Formula & Symmetry & System & Theory & Result \\
\hline
Nb3Hf3Sb2 & #155 & - & r2SCAN+rVV10 & density ρ 11.19 g/cm^3; decomposition energy (negative if stable) 97 meV/atom; cohesive energy E_c 6.07 eV atom⁻¹; DOS(E_F) 1.03 per eV per atom \\
La3SrTe4 & #221 & - & PBEsol & density ρ 6.36 g/cm^3; decomposition energy (negative if stable) 20 meV/atom; DOS(E_F) 0.54 per eV per atom \\
Tc5W2Ge2 & #139 & - & PBEsol & density ρ 12.95 g/cm^3; decomposition energy (negative if stable) 21 meV/atom; DOS(E_F) 0.58 per eV per atom \\
AlAgTe2 & #115 & - & r2SCAN+rVV10 & density ρ 5.36 g/cm^3; decomposition energy (negative if stable) 30 meV/atom; cohesive energy E_c 3.35 eV atom⁻¹ \\
VIrO4 & #12 & - & r2SCAN+U & density ρ 6.88 g/cm^3; decomposition energy (negative if stable) 86 meV/atom \\
Cu2Nb3Hf2 & #139 & - & r2SCAN & density ρ 10.47 g/cm^3; decomposition energy (negative if stable) 23 meV/atom; cohesive energy E_c 5.77 eV atom⁻¹; DOS(E_F) 0.81 per eV per atom \\
antifluorite Be2Si & - & spin-restricted & r2SCAN & density ρ 2.08 g/cm^3; cohesive energy E_c 3.84 eV atom⁻¹; DOS(E_F) 0.121 per eV per atom \\
Ru3MgB4 & #176 & - & r2SCAN+rVV10 & density ρ 7.63 g/cm^3; decomposition energy (negative if stable) 118 meV/atom; cohesive energy E_c 6.10 eV atom⁻¹; DOS(E_F) 0.28 per eV per atom \\
NaCuIn2Te4 & I-4 & - & r2SCAN & density ρ 5.05 g/cm^3; decomposition energy (negative if stable) 35 meV/atom; cohesive energy E_c 2.88 eV atom⁻¹ \\
PdFe3 & #225 & - & r2SCAN & density ρ 8.83 g/cm^3; cohesive energy E_c 4.51 eV atom⁻¹; DOS(E_F) 0.62 per eV per atom \\
Ti2Cu2O5 & #12 & - & r2SCAN+U & density ρ 4.73 g/cm^3; decomposition energy (negative if stable) 28 meV/atom \\
SnTiF6 & #9 & - & r2SCAN & density ρ 3.95 g/cm^3; decomposition energy (negative if stable) 8 meV/atom; cohesive energy E_c 4.85 eV atom⁻¹ \\
Ti2HfSrO7 & #119 & - & r2SCAN & density ρ 5.84 g/cm^3; decomposition energy (negative if stable) 59 meV/atom; cohesive energy E_c 6.86 eV atom⁻¹ \\
V2ZnK2O7 & #15 & - & r2SCAN+U & density ρ 3.00 g/cm^3; decomposition energy (negative if stable) 11 meV/atom \\
MoCu3Sm4O12 & #11 & - & r2SCAN+U & density ρ 6.59 g/cm^3; decomposition energy (negative if stable) 26 meV/atom \\
Sr4Ra2Ge3N4 & #68 & - & r2SCAN & density ρ 5.19 g/cm^3; decomposition energy (negative if stable) 51 meV/atom; cohesive energy E_c 3.83 eV atom⁻¹; DOS(E_F) 0.21 per eV per atom \\